Calculated properties

Calculations on orthorhombic Fe2PtPdNi4 [Pmmm] with PBE yield an average volume per atom of 12.4 Å^3/atom.
Calculations on Mg2CdZnO4 [Pm] (+1.6% biaxial strain in the (001) plane) with MACE-MPA-0 (machine-learned potential) yield an average volume per atom of 13.5 Å^3/atom.
Calculations on trigonal AuCuSnBi [P3m1] with PBE yield an average volume per atom of 23.0 Å^3/atom.
Calculations on tetragonal ZrTaC2 [P4/mmm] with PBEsol yield an average volume per atom of 11.7 Å^3/atom.